DFT results

## triclinic Cs2U2W2O13 (space group P-1)
r2SCAN meta-GGA results
mean Bader charge (Cs): 0.93 e
mean Bader charge (U): 3.07 e
mean Bader charge (W): 3.03 e
mean Bader charge (O): -1.08 e

## HfCuSn2 (space group P4/nmm)
r2SCAN meta-GGA results
mean Bader charge (Hf): 1.40 e
mean Bader charge (Cu): -0.37 e
mean Bader charge (Sn): -0.51 e

## SrNiGeN (space group P4/nmm)
r2SCAN meta-GGA results
mean Bader charge (Sr): 1.48 e
mean Bader charge (Ni): -0.18 e
mean Bader charge (Ge): 0.41 e
mean Bader charge (N): -1.70 e

## tetragonal Hf5ZrFe4 (space group P4/mmm)
r2SCAN meta-GGA results
mean Bader charge (Hf): 1.04 e
mean Bader charge (Zr): 0.09 e
mean Bader charge (Fe): -1.32 e

## tetragonal Hf3ZrAu2 (space group P4mm)
r2SCAN meta-GGA results
mean Bader charge (Au): -1.52 e

## hexagonal Cu2HfIn (space group P63/mmc)
r2SCAN meta-GGA results
mean Bader charge (Cu): -0.73 e
mean Bader charge (Hf): 1.56 e
mean Bader charge (In): -0.09 e

## tetragonal MnPd5Sb (space group P4/mmm)
r2SCAN meta-GGA results
mean Bader charge (Mn): 0.97 e
mean Bader charge (Pd): -0.32 e
mean Bader charge (Sb): 0.65 e

## orthorhombic LaRuSn (space group Pnma)
r2SCAN meta-GGA results
mean Bader charge (La): 1.22 e
mean Bader charge (Ru): -1.07 e
mean Bader charge (Sn): -0.15 e